{"compound": "NbRuMo4", "space_group": "Cmm2", "method": "r2SCAN+D3(BJ)-ATM+SOC", "mean atomic volume [Å^3/atom]": 15.6}
{"compound": "Al3In5", "space_group": "Amm2", "method": "HSE06 hybrid DFT", "DOS near EF (about ±0.4 eV) [states/eV per atom]": 0.395, "highest zone-center phonon frequency of the computed cell [cm⁻¹]": 163.2}
{"compound": "Sr3MgGe2", "space_group": "Pn-3m", "method": "DFT (PBEsol)", "highest zone-center phonon frequency of the computed cell [cm⁻¹]": 166.5}
{"compound": "TaPd5", "space_group": "Cmmm", "system": "biaxially strained by +2.4% in the (010) plane, cell otherwise fixed", "method": "r2SCAN meta-GGA", "mean NN distance [Å]": 2.743, "shortest Ta–neighbor distance in the first coordination shell [Å]": 2.731, "longest Ta bond length in the first coordination shell [Å]": 2.865}
{"compound": "Cd4SbAsI2", "space_group": "I-4", "method": "r2SCAN meta-GGA", "highest zone-center phonon frequency of the computed cell [cm⁻¹]": 231.8, "mixing enthalpy with respect to I-42d Cd2AsI and I-42d Cd2SbI [meV/atom]": 1.818}
{"compound": "orthorhombic BaSi2", "method": "r2SCAN meta-GGA", "remark": "doubtful", "mean clamped-ion dielectric constant": 10.29, "long-wavelength index of refraction (isotropic average)": 3.209}
{"compound": "SnAg4In3", "space_group": "P-6m2", "method": "AM05", "remark": "doubtful", "DOS near EF (about ±0.2 eV) [states/eV per atom]": 0.437}
{"compound": "BaMnO2", "space_group": "Cmcm", "system": "in the BaCuO2 lattice", "method": "r2SCAN meta-GGA", "magnetic moment [μB/atom]": 0.92}
{"compound": "BaSrGa2Si2", "space_group": "Pmm2", "method": "DFT-LDA", "DOS near EF (about ±0.4 eV) [states/eV per atom]": 0.414}
{"compound": "Sc6InAlN8", "space_group": "R3m", "method": "PET-OMat-S+D3(BJ) (machine-learned potential)", "c44 [GPa]": 123.5, "Voigt-Reuss-Hill Poisson ratio ν_VRH": 0.221, "longitudinal sound velocity vl (polycrystalline) [km/s]": 8.826, "aggregate shear-wave velocity VS [km/s]": 5.280, "Debye characteristic temperature from elastic data [K]": 781.2}
{"compound": "Mg3Y3IrSi2", "space_group": "P-62m", "method": "PET-OMat-S (machine-learned potential)", "mean atomic volume [Å^3/atom]": 21.3}
{"compound": "fluorite-type PtSn2", "system": "ε_biax = +2% in the (111) plane", "method": "optB88-vdW", "lowest zone-centre optic mode frequency (negative when imaginary) [cm⁻¹]": 101.7}
{"compound": "PdPtTe2", "space_group": "C2/m", "method": "DFT (PBEsol)", "DOS near EF (about ±0.4 eV) [states/eV per atom]": 0.517, "highest zone-center phonon frequency of the computed cell [cm⁻¹]": 168.8, "mixing enthalpy with respect to P63/mmc PdTe and P63/mmc PtTe [meV/atom]": -11.84}
{"compound": "MgSc3O", "space_group": "Pm-3m", "system": "+1.5% shear strain between [110] and [001]", "method": "HSE06 hybrid DFT", "computed band gap Eg [eV]": 0.00}
{"compound": "LuSc4", "space_group": "I4/mmm", "method": "DFT (PBEsol)", "c33 [GPa]": 71.92, "c44 [GPa]": 36.52, "highest zone-center phonon frequency of the computed cell [cm⁻¹]": 202.3, "Voigt-Reuss-Hill Poisson ratio ν_VRH": 0.286, "longitudinal sound velocity vl (polycrystalline) [km/s]": 4.243, "aggregate shear-wave velocity VS [km/s]": 2.323}
{"compound": "GeSb2Se4", "space_group": "R-3m", "system": "ε_[0001] = -0.75%, uniaxial", "method": "rev-vdW-DF2", "remark": "doubtful: the gap is so narrow that the bands may be crossed or inverted", "computed band gap Eg [eV]": 0.10}
{"compound": "NaTe", "space_group": "C2/m", "method": "r2SCAN meta-GGA", "mean atomic volume [Å^3/atom]": 30.8}
{"compound": "BaAuO2", "space_group": "C2/m", "method": "B1WC", "computed band gap Eg [eV]": 2.59}
{"compound": "HfV2S4Se2", "space_group": "P-3m1", "method": "rVV10+SOC", "DOS near EF (about ±0.2 eV) [states/eV per atom]": 0.404, "maximum local spin moment [μ_B]": 1.146, "highest atom-resolved orbital moment mL in absolute value [μ_B]": 0.014}
{"compound": "Ti4IrPd", "space_group": "P4/mmm", "method": "PET-OMat-S (machine-learned potential)", "c44 [GPa]": 94.72, "Voigt-Reuss-Hill Poisson ratio ν_VRH": 0.304, "longitudinal sound velocity vl (polycrystalline) [km/s]": 5.317, "aggregate shear-wave velocity VS [km/s]": 2.821, "Debye characteristic temperature from elastic data [K]": 374.0}
{"compound": "Pb2SbAsO4I2", "space_group": "Amm2", "method": "DFT (PBEsol)", "aggregate shear-wave velocity VS [km/s]": 1.303, "Debye characteristic temperature from elastic data [K]": 159.2}
{"compound": "alpha-TeO2", "space_group": "P41212", "method": "r2SCAN+D3(BJ)", "static dielectric constant ε0": 21.6, "experiment": "static permittivity 23.44 (paratellurite, single crystal, 300 K)"}
{"compound": "Ti2N", "space_group": "P-3m1", "method": "PET-OMat-S (machine-learned potential)", "remark": "doubtful: the cell is unstable against strain in DFT", "c44 [GPa]": 33.38, "Voigt-Reuss-Hill Poisson ratio ν_VRH": 0.332, "longitudinal sound velocity vl (polycrystalline) [km/s]": 7.079, "aggregate shear-wave velocity VS [km/s]": 3.547, "Debye characteristic temperature from elastic data [K]": 510.4}
{"compound": "CsN2", "space_group": "I4/mmm", "system": "on the lattice of CsO2", "method": "r2SCAN meta-GGA", "DOS near EF (about ±0.2 eV) [states/eV per atom]": 0.580, "average band velocity magnitude at EF [10⁵ m/s]": 4.198, "Drude ħω_p (rms average over x, y and z) [eV]": 3.693, "Drude ħω_p (ab-plane component) [eV]": 3.291, "c-axis Drude plasma frequency [eV]": 4.388, "direction-averaged ρλ [10⁻¹⁶ Ω m²]": 17.41}
{"compound": "NbPtIn", "space_group": "F-43m", "method": "PET-OMat-S (machine-learned potential)", "longitudinal sound velocity vl (polycrystalline) [km/s]": 4.547, "aggregate shear-wave velocity VS [km/s]": 2.313, "Debye characteristic temperature from elastic data [K]": 281.1}
{"compound": "PdTeSe", "space_group": "P3m1", "method": "TM", "DOS near EF (about ±0.4 eV) [states/eV per atom]": 0.436}
{"compound": "TiMo2Al2", "space_group": "P4/mbm", "method": "mBEEF", "mean atomic volume [Å^3/atom]": 15.3}
{"compound": "V4ZnAlN2", "space_group": "P-6m2", "method": "r2SCAN meta-GGA", "lattice parameter along the a axis [Å]": 2.851, "lattice parameter c [Å]": 13.07, "ρ_calc [g/cm³]": 5.851, "mean NN distance [Å]": 2.165}
{"compound": "MoNi2", "space_group": "Fd-3m", "method": "HSEsol", "remark": "doubtful: a missing or small moment may come from starting with too little spin, or none", "bulk modulus B0 [GPa]": 288}
{"compound": "Cd3GeI8", "space_group": "R-3m", "system": "ε_biax = +1% in the (0001) plane", "method": "vdW-DF-cx", "remark": "without LO-TO splitting", "highest phonon wavenumber at q = 0 (without LO–TO splitting) [cm⁻¹]": 157}
{"compound": "CdYAsSe", "space_group": "R3m", "method": "RPA@r2SCAN", "formation enthalpy [eV atom⁻¹]": -0.94}
{"compound": "Rh2CoAl4", "space_group": "R-3m", "method": "DFT (PBEsol)", "c33 [GPa]": 263.6, "c44 [GPa]": 55.64, "Voigt-Reuss-Hill Poisson ratio ν_VRH": 0.316, "longitudinal sound velocity vl (polycrystalline) [km/s]": 6.416, "aggregate shear-wave velocity VS [km/s]": 3.330, "Debye characteristic temperature from elastic data [K]": 460.2}